| compound | space group | system | theory | volume [Å³/atom] |
|---|---|---|---|---|
| W2Ni | I4/mcm | - | PBEsol | 13.9 |
| PbZn2O3 | Immm | at 2.5 GPa | HSE06 | 12.4 |
| Fe5Co2Ni | R3m | +3.6% equibiaxial strain in (0001) | PET-OMat-S (machine-learned potential) | 12.1 |
| In4GaP5 | I-4 | - | HSE06 | 24.5 |